DFT results

Calculations on SbSF (Cc) with r2SCAN+D4 yield a cell volume per atom of 21.0 Å³/atom.